First-principles data

Crystal & Space group & Case & Functional & Lowest optical phonon at the zone centre (negative if imaginary) [cm⁻¹] \\
\hline
Sc2RuGa & P4/mmm & at 1.5 GPa & r2SCAN & 135.2 \\